Simulation summary

DFT (PBEsol) gives a (112̄0)-oriented surface of WSiC₂ in P3m1, #156 (7.7-Å-thick slab) a mean nearest-neighbour (NN) spacing of 1.885 Å, a height difference between the highest and lowest nuclei in the film of 6.660 Å and a minimum distance between any two atoms of 1.764 Å.
DFT (PBEsol) gives a (100)-oriented surface of Pb₃SSeTe in I4mm, #107 (4.4-Å-thick slab) a mean nearest-neighbour (NN) spacing of 2.853 Å, a height difference between the highest and lowest nuclei in the film of 2.947 Å and a minimum distance between any two atoms of 2.737 Å.